Calculated properties

an isolated pair of neutral Sc and Cr atoms, lowest electronic state found, head-on collision, by centre-of-mass energy; scalar-relativistic CCSD(T) (remark: not checked against measurements; less sure, as one determinant describes the pair poorly); distance of closest approach r0 at E = 1 eV 1.707 angstrom; distance of closest approach r0 at E = 3 eV 1.551 angstrom
HfO2 (amorphous, 6.7 surface OH per nm²), N atom (bonded to 2 C and Hf; accepting an H bond from O) of intact adsorbed Hf(NMe2)4, θ = 0.84 nm⁻²; PBEsol ΔSCF on r2SCAN+rVV10 geometries (remark: its lab check passed, but had no case like this; one small patch, and a learned potential made the glass; at best metastable, as a reacted form is lower; a bond of the surface opens); EB(N 1s) (adsorbate-free surface E_vac = 0, calibrated to one experimental line) 402.82 eV